Relaxed structures from a DFT study of the reaction N-W(NtBu)2(NMe2)* + N2H4 → N-W(NtBu)2(NHNH2)* + HNMe2 (co-reactant's ligand exchange; following N-H* + W(NtBu)2(NMe2)2 → N-W(NtBu)2(NMe2)* + HNMe2; the grafted W is bonded to one NH of the surface) on β-Si3N4(0001) with 6.0 NH2 and 6.0 NH per nm²

They can include metastable forms, forms that only their symmetry keeps from distorting, and reference structures, such as a clean host or a free molecule. Many lattices were held, and may come from another functional. Learned potentials proposed many of the starting structures, and made any amorphous part.

A slab (8 C, 65 H, 73 N, 45 Si and 1 W atoms), relaxed in r2SCAN+rVV10 with the first 60 atoms held:
192
Lattice="13.1581 0 0 -6.5791 11.3953 0 0 0 27.5" pbc="T T F"
H 10.907 0.976 6
H 6.859 1.361 6
H 1.971 1.461 6
H 4.328 4.775 6
H 0.28 5.159 6
H 8.55 5.26 6
H -2.251 8.573 6
H 6.859 8.958 6
H 1.971 9.058 6
H 4.546 1.866 6.36
H -0.657 2.727 6.36
H 9.269 3.005 6.359
H -2.033 5.664 6.36
H 5.922 6.525 6.36
H 2.689 6.803 6.359
H 4.546 9.463 6.36
H -0.657 10.323 6.36
H -3.89 10.602 6.359
N 8.772 0 7.197
Si 10.487 0.212 7.197
Si 7.731 1.379 7.197
Si 1.52 2.207 7.197
N -0.203 2.392 7.197
N 4.609 2.426 7.197
N 8.752 2.779 7.197
N 2.193 3.798 7.197
Si 3.908 4.011 7.197
Si 1.152 5.177 7.197
Si 8.099 6.006 7.197
N -1.97 6.225 7.197
N 6.376 6.191 7.197
N 2.173 6.577 7.197
N -4.386 7.597 7.197
Si -2.672 7.809 7.197
Si 7.731 8.975 7.197
Si 1.52 9.804 7.197
N -0.203 9.989 7.197
N 4.609 10.023 7.197
N -4.406 10.375 7.197
N 4.386 0 8.649
N 10.985 1.02 8.649
N 1.97 1.372 8.649
N 6.783 1.406 8.649
Si 5.059 1.591 8.649
Si -1.152 2.42 8.649
Si 9.251 3.586 8.649
N -2.193 3.799 8.649
N 4.406 4.818 8.649
N 0.203 5.205 8.649
N 8.549 5.171 8.649
Si -1.52 5.389 8.649
Si 5.427 6.218 8.649
Si 2.672 7.384 8.649
N 4.386 7.597 8.649
N -2.173 8.617 8.649
N 1.97 8.969 8.649
N 6.782 9.003 8.649
Si 5.059 9.188 8.649
Si -1.152 10.017 8.649
Si -3.908 11.183 8.649
N 8.776 0 10.122
Si 10.497 0.2 10.105
Si 7.741 1.389 10.097
Si 1.504 2.207 10.102
N -0.22 2.392 10.096
N 4.614 2.412 10.094
N 8.762 2.792 10.095
N 2.19 3.797 10.129
Si 3.91 3.997 10.099
Si 1.159 5.189 10.1
Si 8.087 6.007 10.101
N -1.963 6.212 10.093
N 6.362 6.188 10.093
N 2.183 6.588 10.093
N -4.387 7.598 10.131
Si -2.666 7.799 10.102
Si 7.737 8.989 10.104
Si 1.506 9.806 10.101
N -0.22 9.99 10.095
N 4.621 10.009 10.095
N -4.4 10.391 10.095
N 6.794 1.421 11.546
Si 5.412 6.201 11.546
N 4.386 0.001 11.648
N 11.001 0.996 11.565
N 1.949 1.378 11.559
Si 5.077 1.588 11.555
Si -1.163 2.408 11.558
Si 9.248 3.602 11.555
N -2.191 3.8 11.649
N 4.404 4.8 11.552
N 0.217 5.222 11.555
N 8.534 5.176 11.554
Si -1.503 5.388 11.554
Si 2.666 7.402 11.552
N 4.388 7.592 11.645
N -2.171 8.6 11.556
N 1.948 8.969 11.55
N 6.797 9.019 11.562
Si 5.076 9.18 11.556
Si -1.164 10.004 11.558
Si -3.911 11.2 11.556
N -0.159 2.444 12.948
N 4.57 2.455 12.938
N 8.755 2.721 12.934
N 6.423 6.196 12.926
N -2.015 6.253 12.936
N 2.175 6.534 12.938
N -0.164 10.001 12.943
N 4.546 10.026 12.943
N -4.404 10.323 12.935
Si 10.462 0.21 13.024
Si 7.725 1.356 13.003
Si 1.542 2.217 13.02
Si 3.899 4.024 13.017
Si 1.149 5.173 13.014
Si 8.12 6.004 13.019
Si -2.68 7.826 13.022
Si 7.731 8.96 13.028
Si 1.531 9.798 13.018
N 2.185 11.387 13.133
N 2.193 3.808 13.18
N 8.773 7.593 13.184
H 4.171 1.825 13.635
H 9.489 2.699 13.641
H -0.463 3.177 13.594
H -2.432 5.617 13.617
H 2.92 6.512 13.633
H 4.048 9.398 13.581
H -3.653 10.288 13.626
H -0.496 10.679 13.63
H 6.007 6.766 13.655
H 11.895 1.446 14.276
N 6.752 1.271 14.422
N 2.104 1.378 14.423
N 4.347 4.916 14.435
N 0.142 5.111 14.42
N 8.669 5.179 14.428
N -2.248 8.722 14.433
N 2.124 9.012 14.431
H 5.89 9.427 14.45
H 1.776 0.425 14.513
N 10.97 1.033 14.451
H -0.521 5.868 14.533
N 6.815 9.013 14.492
H 6.114 2.034 14.606
H 8.377 4.229 14.605
H 5.339 5.006 14.614
H -1.271 8.928 14.594
H 1.799 8.082 14.653
H 6.829 8.202 15.094
H 7.329 1.057 15.229
H 2.184 9.613 15.249
H 1.94 1.891 15.282
H 3.864 4.598 15.267
H 0.647 4.94 15.281
H 8.747 5.723 15.276
H -2.722 8.443 15.281
H 6.958 10.573 15.881
H -2.05 4.511 16.166
W 10.76 0.682 16.384
H -0.102 10.891 16.354
N 6.462 11.186 16.535
N 9.103 0.142 16.773
H 0.197 3.495 16.849
H 7.004 1.933 17.047
N 5.262 10.558 16.98
C -2.356 4.499 17.215
H 0.718 9.566 17.198
H 0.47 0.122 17.296
N 11.19 2.125 17.298
H 9.718 4.352 17.254
C 0.331 10.583 17.309
H -2.115 5.466 17.67
C 8.031 0.138 17.752
H 5.341 9.944 17.782
C -0.131 3.558 17.89
C 7.488 1.557 17.952
C -1.651 3.355 17.956
H -0.468 10.566 18.058
H 8.31 2.231 18.204
H 0.158 4.532 18.301
H 0.381 2.777 18.46
H 6.752 1.577 18.763
H 2.469 10.037 18.948
C 2.037 11.033 19.08
H 9.404 0.316 19.42
C 11.054 3.313 19.419
H 9.971 3.187 19.482
H 11.527 2.474 19.937
H -1.832 4.239 19.936
H 1.261 10.976 19.851

A slab (8 C, 65 H, 73 N, 45 Si and 1 W atoms), relaxed in r2SCAN+rVV10 with the first 60 atoms held:
192
Lattice="13.1581 0 0 -6.5791 11.3953 0 0 0 27.5" pbc="T T F"
H 10.907 0.976 6
H 6.859 1.361 6
H 1.971 1.461 6
H 4.328 4.775 6
H 0.28 5.159 6
H 8.55 5.26 6
H -2.251 8.573 6
H 6.859 8.958 6
H 1.971 9.058 6
H 4.546 1.866 6.36
H -0.657 2.727 6.36
H 9.268 3.005 6.359
H -2.033 5.664 6.36
H 5.922 6.525 6.36
H 2.69 6.803 6.359
H 4.546 9.463 6.36
H -0.657 10.323 6.36
H -3.89 10.602 6.359
N 8.772 0 7.197
Si 10.487 0.212 7.197
Si 7.731 1.378 7.197
Si 1.52 2.207 7.197
N -0.203 2.392 7.197
N 4.609 2.426 7.197
N 8.752 2.779 7.197
N 2.193 3.798 7.197
Si 3.908 4.011 7.197
Si 1.152 5.177 7.197
Si 8.099 6.006 7.197
N -1.97 6.225 7.197
N 6.376 6.19 7.197
N 2.173 6.577 7.197
N -4.386 7.597 7.197
Si -2.672 7.809 7.197
Si 7.731 8.975 7.197
Si 1.52 9.804 7.197
N -0.203 9.989 7.197
N 4.609 10.023 7.197
N -4.406 10.375 7.197
N 4.386 0 8.649
N 10.985 1.02 8.649
N 1.97 1.372 8.649
N 6.782 1.406 8.649
Si 5.059 1.591 8.649
Si -1.152 2.42 8.649
Si 9.251 3.586 8.649
N -2.193 3.798 8.649
N 4.406 4.818 8.649
N 0.203 5.205 8.649
N 8.549 5.171 8.649
Si -1.52 5.39 8.649
Si 5.427 6.218 8.649
Si 2.672 7.384 8.649
N 4.386 7.597 8.649
N -2.173 8.617 8.649
N 1.97 8.969 8.649
N 6.782 9.003 8.649
Si 5.059 9.188 8.649
Si -1.152 10.017 8.649
Si -3.908 11.183 8.649
N 8.774 0 10.126
Si 10.494 0.2 10.102
Si 7.739 1.389 10.101
Si 1.505 2.207 10.102
N -0.22 2.392 10.096
N 4.616 2.412 10.095
N 8.761 2.791 10.095
N 2.192 3.797 10.132
Si 3.913 3.998 10.102
Si 1.159 5.188 10.101
Si 8.084 6.008 10.1
N -1.961 6.213 10.094
N 6.359 6.189 10.095
N 2.181 6.588 10.094
N -4.386 7.598 10.13
Si -2.666 7.799 10.102
Si 7.738 8.988 10.102
Si 1.506 9.806 10.099
N -0.219 9.991 10.095
N 4.619 10.01 10.094
N -4.399 10.39 10.095
N 1.951 8.971 11.547
N 10.993 1.001 11.559
N 1.951 1.375 11.556
N 6.794 1.417 11.553
Si 5.077 1.588 11.558
Si -1.165 2.409 11.557
Si 9.244 3.605 11.555
N 4.408 4.801 11.557
N 0.215 5.215 11.556
N 8.532 5.178 11.553
Si -1.505 5.388 11.554
Si 5.415 6.205 11.556
Si 2.665 7.401 11.556
N 4.385 7.594 11.646
N -2.169 8.603 11.555
N 6.795 9.014 11.555
Si 5.076 9.18 11.552
Si -1.161 10.006 11.558
Si -3.91 11.197 11.557
N 4.388 0.001 11.651
N -2.194 3.8 11.655
N -0.157 2.428 12.945
N 4.568 2.456 12.94
N 8.743 2.724 12.931
N 6.42 6.213 12.938
N -2.014 6.257 12.936
N 2.165 6.532 12.941
N -0.157 10.001 12.943
N 4.564 10.042 12.931
N -4.405 10.321 12.938
Si 10.463 0.208 13.012
Si 7.718 1.358 13.018
Si 1.544 2.211 13.018
Si 3.9 4.026 13.022
Si 1.146 5.165 13.015
Si 8.114 6.009 13.017
Si -2.684 7.829 13.017
Si 7.72 8.96 13.021
Si 1.54 9.8 13.011
N 2.188 11.393 13.15
N 2.192 3.802 13.185
N -4.387 7.598 13.177
H 4.169 1.822 13.633
H -0.469 3.147 13.602
H -2.462 5.622 13.598
H 2.916 6.501 13.631
H 6.08 6.89 13.623
H 4.156 9.407 13.619
H -3.646 10.269 13.62
H -0.486 10.685 13.627
H 9.449 2.758 13.662
H 11.975 1.317 14.304
N 11.003 1.019 14.446
N 6.748 1.27 14.439
N 2.104 1.37 14.418
N 4.335 4.929 14.43
N 0.132 5.098 14.427
N 8.692 5.18 14.41
N -2.247 8.724 14.429
N 6.723 8.891 14.43
N 2.143 9.011 14.416
H 1.799 0.412 14.528
H -0.498 5.883 14.543
H 6.098 2.02 14.627
H 8.393 4.235 14.602
H 5.317 5.132 14.566
H -1.269 8.942 14.563
H 6.067 9.648 14.581
H 1.818 8.09 14.668
H 2.253 9.63 15.21
H 7.265 0.986 15.265
H 2.02 1.889 15.282
H 3.905 4.599 15.285
H 0.655 4.925 15.278
H 8.797 5.715 15.261
H -2.677 8.398 15.284
H 7.222 8.665 15.281
H -2.228 4.341 15.672
W 10.421 1.23 16.307
H 0.487 9.818 16.384
N 9.701 3.034 16.553
N 10.571 4.171 16.611
H -5.609 11.306 16.688
N 9.096 0.152 16.809
H 8.803 3.259 16.958
H 2.8 8.853 17.09
H -1.784 3.921 17.187
H -0.137 11.242 17.226
N 11.866 1.147 17.312
H 1.023 2.405 17.261
C 0.47 10.34 17.345
H 6.541 10.212 17.65
C -5.981 11.1 17.695
C 1.887 10.703 17.805
C 2.723 9.435 18.011
H -0.017 9.695 18.083
C -0.209 0.899 18.217
C 0.68 2.149 18.267
H 3.735 9.704 18.326
H -5.129 10.891 18.35
H 0.118 2.999 18.665
H 2.272 8.802 18.782
H 1.553 1.983 18.906
H 7.817 1.009 18.981
C 8.385 0.086 19.124
H 9.387 0.351 19.468
C 12.408 0.596 19.616
H 5.206 11.094 19.596
H 1.311 10.885 19.897
H 11.8 1.43 19.976
H 0.071 0.432 20.321

A slab (8 C, 65 H, 73 N, 45 Si and 1 W atoms), relaxed in r2SCAN+rVV10 with the first 60 atoms held:
192
Lattice="13.1581 0 0 -6.5791 11.3953 0 0 0 27.5" pbc="T T F"
H 10.907 0.976 6
H 6.859 1.361 6
H 1.971 1.461 6
H 4.328 4.775 6
H 0.28 5.159 6
H 8.55 5.26 6
H -2.251 8.573 6
H 6.859 8.958 6
H 1.971 9.058 6
H 4.546 1.866 6.36
H -0.657 2.727 6.36
H 9.269 3.005 6.359
H -2.033 5.664 6.36
H 5.922 6.525 6.36
H 2.689 6.803 6.359
H 4.546 9.463 6.36
H -0.657 10.323 6.36
H -3.89 10.602 6.359
N 8.772 0 7.197
Si 10.487 0.212 7.197
Si 7.731 1.379 7.197
Si 1.52 2.207 7.197
N -0.203 2.392 7.197
N 4.609 2.426 7.197
N 8.752 2.779 7.197
N 2.193 3.798 7.197
Si 3.908 4.011 7.197
Si 1.152 5.177 7.197
Si 8.099 6.006 7.197
N -1.97 6.225 7.197
N 6.376 6.191 7.197
N 2.173 6.577 7.197
N -4.386 7.597 7.197
Si -2.672 7.809 7.197
Si 7.731 8.975 7.197
Si 1.52 9.804 7.197
N -0.203 9.989 7.197
N 4.609 10.023 7.197
N -4.406 10.375 7.197
N 4.386 0 8.649
N 10.985 1.02 8.649
N 1.97 1.372 8.649
N 6.783 1.406 8.649
Si 5.059 1.591 8.649
Si -1.152 2.42 8.649
Si 9.251 3.586 8.649
N -2.193 3.799 8.649
N 4.406 4.818 8.649
N 0.203 5.205 8.649
N 8.549 5.171 8.649
Si -1.52 5.389 8.649
Si 5.427 6.218 8.649
Si 2.672 7.384 8.649
N 4.386 7.597 8.649
N -2.173 8.617 8.649
N 1.97 8.969 8.649
N 6.782 9.003 8.649
Si 5.059 9.188 8.649
Si -1.152 10.017 8.649
Si -3.908 11.183 8.649
N 8.774 0.001 10.126
Si 10.495 0.2 10.103
Si 7.74 1.391 10.1
Si 1.506 2.206 10.101
N -0.22 2.391 10.097
N 4.617 2.412 10.095
N 8.762 2.794 10.097
N 2.191 3.796 10.13
Si 3.913 3.997 10.1
Si 1.16 5.187 10.098
Si 8.086 6.007 10.105
N -1.962 6.212 10.095
N 6.361 6.188 10.091
N 2.178 6.589 10.093
N -4.385 7.597 10.128
Si -2.666 7.799 10.102
Si 7.739 8.987 10.102
Si 1.505 9.807 10.099
N -0.22 9.99 10.095
N 4.62 10.011 10.093
N -4.397 10.389 10.094
Si 5.411 6.206 11.547
N 1.95 8.973 11.549
N 10.993 0.998 11.563
N 1.955 1.375 11.554
N 6.796 1.42 11.553
Si 5.077 1.588 11.558
Si -1.164 2.404 11.557
Si 9.243 3.611 11.557
N 4.403 4.802 11.551
N 0.216 5.211 11.554
N 8.532 5.182 11.563
Si -1.503 5.385 11.552
Si 2.664 7.403 11.553
N 4.382 7.594 11.636
N -2.166 8.598 11.557
N 6.797 9.014 11.554
Si 5.078 9.177 11.55
Si -1.159 10.003 11.561
Si -3.909 11.195 11.557
N 4.389 -0.001 11.653
N -2.191 3.799 11.66
N -0.151 2.419 12.941
N 4.57 2.458 12.939
N 8.758 2.719 12.933
N 6.41 6.214 12.923
N -2.005 6.258 12.937
N 2.165 6.533 12.939
N -0.153 10.006 12.944
N 4.566 10.037 12.928
N -4.409 10.32 12.937
Si 10.469 0.201 13.017
Si 7.722 1.359 13.015
Si 1.55 2.209 13.016
Si 3.905 4.029 13.019
Si 1.151 5.163 13.008
Si 8.098 6.014 13.039
Si -2.686 7.829 13.021
Si 7.719 8.957 13.024
Si 1.545 9.802 13.016
N 8.771 0 13.157
N 2.195 3.802 13.182
N -4.384 7.596 13.175
H 4.173 1.826 13.635
H -0.477 3.112 13.615
H 2.923 6.496 13.623
H 6.052 6.853 13.632
H 4.17 9.403 13.623
H -3.654 10.277 13.624
H -0.487 10.685 13.63
H 9.472 2.742 13.657
H -2.338 5.619 13.653
H 12.023 1.187 14.354
N 6.751 1.292 14.439
N 2.11 1.375 14.418
N 4.335 4.935 14.426
N 0.149 5.111 14.439
N -2.243 8.718 14.432
N 6.727 8.884 14.431
N 2.15 9.004 14.417
H 1.799 0.42 14.541
N 11.026 0.975 14.467
H 8.308 4.202 14.506
N 8.451 5.203 14.504
H 6.105 2.054 14.596
H 5.315 5.121 14.591
H -0.432 5.933 14.568
H 1.822 8.076 14.642
H -1.266 8.931 14.575
H 6.079 9.634 14.622
H 9.233 5.451 15.096
H 2.205 9.605 15.229
H 7.318 1.098 15.261
H 2.028 1.901 15.278
H 3.871 4.63 15.273
H 0.716 4.957 15.267
H -2.695 8.419 15.286
H 7.189 8.552 15.268
H -1.674 4.125 15.536
W 10.43 1.319 16.306
N -2.324 4.291 16.305
H 0.06 10.585 16.339
N 9.916 3.202 16.397
H 8.982 3.546 16.575
N 8.935 0.495 16.818
H 1.239 0.492 17.011
H 1.161 9.371 17.025
H -1.759 4.312 17.154
C 0.565 10.259 17.252
N 11.831 1.141 17.366
H 6.564 1.537 17.408
H 1.113 2.188 17.517
C 1.445 11.376 17.823
C 1.034 1.151 17.857
H -0.196 9.973 17.985
H 6.269 10.149 17.997
C 7.133 1.153 18.259
C -0.372 0.882 18.405
H 1.792 0.976 18.627
H 7.746 1.964 18.663
H 2.887 10.031 18.713
C 6.106 10.814 18.85
H 6.424 0.83 19.027
C 2.229 10.846 19.025
H -0.594 2.857 19.276
H 5.117 10.609 19.263
H 9.424 0.246 19.454
C -0.656 1.811 19.591
H 6.857 10.593 19.614
H 1.549 10.471 19.795
H 11.498 1.63 19.982
H 0.069 1.648 20.394
